DFT results

compound, symmetry, case, method, remark, result
RuCu3O6, R-3, "Rh substituting for Ru (site 1 of 2), 1 in 4", DFT (PBEsol), -, electronic DOS in a window of about ±0.4 eV centered on the Fermi energy 0.637 states/eV per atom; spin polarization around the Fermi energy 5.94 %; total magnetization of the cell 2.977 μ_B; largest local spin magnetic moment μ_spin 0.660 μ_B
Rb2AgTaS4 (010) surface, Fddd, 16.9 Å thick film, hybrid DFT (HSE06), -, CBM depth below vacuum 2.7 eV
CdSiN2 (110) surface, I-42d, 13.5 Å thick film, DFT (PBEsol), -, surface energy 1.9 J m⁻²
PuRu (110) surface, Pm-3m, 7.0 Å thick film, DFT (LDA), doubtful: it includes the strain energy of another functional's geometry, surface energy 1.5 J m⁻²
Cd2HgTe3 (100) surface, Imm2, 9.2 Å thick film, MS-B86bl, -, valence band maximum below the vacuum level 5.1 eV
Ag2TcI6, R-3, "neutral vacancy on the Ag sublattice (VAg), vs. pure elements, 36 atoms/cell", r2SCAN+SOC, doubtful: it includes the strain energy of another functional's geometry, defect formation enthalpy ΔHf 0.3 eV
NpOSe, P4/nmm, "neutral vacancy on the Se sublattice (VSe), 24 atoms/cell", HSEsol, -, total magnetization of the cell 26 μ_B; largest local spin magnetic moment μ_spin 3.139 μ_B
Zr3RuFe2 (101) surface, P4/mmm, 9.0 Å thick film, hybrid DFT (HSE06), doubtful, electron work function 3.7 eV
Y3GaAl3N7, Cm, -, DFT (r2SCAN), -, average volume per atom 13 A^3/atom
TiPtAu, I4mm, -, HSEsol, -, electronic DOS in a window of about ±0.4 eV centered on the Fermi energy 0.303 states/eV per atom
InAl2P2As, P6_3mc, "substitutional Si impurity at the As site (SiAs), sublattice concentration 1/8", DFT (PBEsol), "doubtful: the moment doesn't fit the electron count, so bands are partly filled on this k-mesh", total magnetization of the cell 0.517 μ_B; largest local spin magnetic moment μ_spin 0.102 μ_B
Pb2TiNbO6, P4/mmm, -, DFT (r2SCAN), -, a-axis length 4.004 Å; unit-cell edge length c 8.003 Å; density 8.429 g/cm3; avg. NN distance rNN 2.142 Å; average nearest-neighbor distance around Pb (CN = 12) 2.833 Å
ikunolite (Bi4S3), R-3m, "neutral Bi interstitial, 28-atom cell", r2SCAN+D3(BJ), -, max. displacement of host atoms 3.420 Å
TiPdSi, Pnma, "(110) surface, 4.8 Å film", DFT (r2SCAN), -, electron work function 4.5 eV
Sr3Ca5, R-3m, "neutral Sr vacancy (next to 3 Ca and 9 Sr), 32-atom cell, Ca-rich", r2SCAN-L, doubtful: it includes the strain energy of another functional's geometry, defect formation enthalpy ΔHf 1.1 eV
YRhGa, Pnma, -, HISS, -, electronic DOS in a window of about ±0.4 eV centered on the Fermi energy 0.459 states/eV per atom